Computed values

We ran r2SCAN on RbMg2Zn2P3 (R-3m) and found that its 4p-projected electron count per Rb site in the occupied bands is 6.0, its band center ε_4p − E_VBM of occupied Rb states is -11.46 eV, its 3d-projected electron count per Zn site in the occupied bands is 10, its band center ε_3d − E_VBM of occupied Zn states is -7.28 eV, its 3p-projected electron count per P site in the occupied bands is 4.8 and its band center ε_3p − E_VBM of occupied P states is -2.07 eV.
We ran r²SCAN+rVV10 on Sc5ZrSb6 (C2/m) and found that its 5p-projected electron count per Sb site in the occupied bands is 4.0 and its E_F-referenced center of mass of the occupied Sb 5p partial DOS is -2.91 eV.
When CeCu2NpO2S2 (P4mm) is calculated with r2SCAN, the 3p-projected electron count per S site in the occupied bands is 4.8 and the band center ε_3p − E_VBM of occupied S states is -5.22 eV.
We ran r²SCAN+rVV10 on K3SrCd2Cl9 (P-3m1) and found that its 3p-projected electron count per K site in the occupied bands is 6.0, its band center ε_3p − E_VBM of occupied K states is -11.91 eV, its 4d-projected electron count per Cd site in the occupied bands is 10, its band center ε_4d − E_VBM of occupied Cd states is -6.44 eV, its 3p-projected electron count per Cl site in the occupied bands is 5.8 and its band center ε_3p − E_VBM of occupied Cl states is -1.13 eV.
When Ba3PtGe3 (C2/m) is calculated with r2SCAN, the 4p-projected electron count per Ge site in the occupied bands is 3.5 and the E_F-referenced center of mass of the occupied Ge 4p partial DOS is -2.02 eV.
We ran r2SCAN on HfTi12Sn3 (Pmmm) and found that its 5d-projected electron count per Hf site in the occupied bands is 3.3, its E_F-referenced center of mass of the occupied Hf 5d partial DOS is -1.20 eV, its 3d-projected electron count per Ti site in the occupied bands is 2.9, its E_F-referenced center of mass of the occupied Ti 3d partial DOS is -1.20 eV, its 5s-projected electron count per Sn site in the occupied bands is 1.4 and its E_F-referenced center of mass of the occupied Sn 5s partial DOS is -8.28 eV.
We ran r2SCAN on Ba2Pd2Ag (C2/c) and found that its 5p-projected electron count per Ba site in the occupied bands is 6.0, its E_F-referenced center of mass of the occupied Ba 5p partial DOS is -14.13 eV, its 4d-projected electron count per Pd site in the occupied bands is 9.6, its E_F-referenced center of mass of the occupied Pd 4d partial DOS is -2.70 eV, its 4d-projected electron count per Ag site in the occupied bands is 9.9 and its E_F-referenced center of mass of the occupied Ag 4d partial DOS is -4.96 eV.
We ran r2SCAN on Ta2FePd (P4/mmm) and found that its 5d-projected electron count per Ta site in the occupied bands is 4.0, its E_F-referenced center of mass of the occupied Ta 5d partial DOS is -2.60 eV, its 3d-projected electron count per Fe site in the occupied bands is 6.8, its E_F-referenced center of mass of the occupied Fe 3d partial DOS is -2.22 eV, its 4d-projected electron count per Pd site in the occupied bands is 9.2 and its E_F-referenced center of mass of the occupied Pd 4d partial DOS is -3.85 eV.
We ran r2SCAN on Ti10VBi5 (I422) and found that its 6p-projected electron count per Bi site in the occupied bands is 3.8 and its E_F-referenced center of mass of the occupied Bi 6p partial DOS is -3.79 eV.
We ran r2SCAN on Cu2OSe (Cmcm) and found that its 3d-projected electron count per Cu site in the occupied bands is 9.5, its E_F-referenced center of mass of the occupied Cu 3d partial DOS is -2.59 eV, its 2p-projected electron count per O site in the occupied bands is 5.1, its E_F-referenced center of mass of the occupied O 2p partial DOS is -4.85 eV, its 4p-projected electron count per Se site in the occupied bands is 4.6 and its E_F-referenced center of mass of the occupied Se 4p partial DOS is -3.62 eV.
We ran r2SCAN on RbPb2Ta3O10 (P4/mmm) and found that its 5d-projected electron count per Ta site in the occupied bands is 2.4, its band center ε_5d − E_VBM of occupied Ta states is -3.93 eV, its 2p-projected electron count per O site in the occupied bands is 4.9 and its band center ε_2p − E_VBM of occupied O states is -2.57 eV.
When ScPd12In3 (P4/mmm) is calculated with r2SCAN, the 3d-projected electron count per Sc site in the occupied bands is 1.7, the E_F-referenced center of mass of the occupied Sc 3d partial DOS is -2.46 eV, the 4d-projected electron count per Pd site in the occupied bands is 9.3, the E_F-referenced center of mass of the occupied Pd 4d partial DOS is -2.52 eV, the 5s-projected electron count per In site in the occupied bands is 1.1 and the E_F-referenced center of mass of the occupied In 5s partial DOS is -5.83 eV.
When Zr2Ga2Al (P4/mbm) is calculated with r2SCAN, the 4d-projected electron count per Zr site in the occupied bands is 3.1, the E_F-referenced center of mass of the occupied Zr 4d partial DOS is -2.22 eV, the 4s-projected electron count per Ga site in the occupied bands is 1.0, the E_F-referenced center of mass of the occupied Ga 4s partial DOS is -7.41 eV, the 4p-projected electron count per Ga site in the occupied bands is 2.4 and the E_F-referenced center of mass of the occupied Ga 4p partial DOS is -3.22 eV.
When C17H12BrCl4NO2 (P21) is calculated with r²SCAN+rVV10, the 2p-projected electron count per C site in the occupied bands is 2.7, the band center ε_2p − E_VBM of occupied C states is -4.98 eV, the 1s-projected electron count per H site in the occupied bands is 0.7, the band center ε_1s − E_VBM of occupied H states is -5.81 eV, the 2p-projected electron count per O site in the occupied bands is 4.4 and the band center ε_2p − E_VBM of occupied O states is -4.08 eV.
We ran r2SCAN on La2AgAuZn4 (Amm2) and found that its 5d-projected electron count per La site in the occupied bands is 2.8, its E_F-referenced center of mass of the occupied La 5d partial DOS is -2.22 eV, its 4f-projected electron count per La site in the occupied bands is 0.2, its E_F-referenced center of mass of the occupied La 4f partial DOS is -1.64 eV, its 4d-projected electron count per Ag site in the occupied bands is 9.7 and its E_F-referenced center of mass of the occupied Ag 4d partial DOS is -5.25 eV.
When Rb2CeAcS4 (P2/m) is calculated with r²SCAN+rVV10, the 4p-projected electron count per Rb site in the occupied bands is 6.0, the band center ε_4p − E_VBM of occupied Rb states is -11.68 eV, the 5d-projected electron count per Ce site in the occupied bands is 1.7, the 4f-projected electron count per Ce site in the occupied bands is 1.2, the band center ε_4f − E_VBM of occupied Ce states is -0.28 eV and the 6d-projected electron count per Ac site in the occupied bands is 1.8.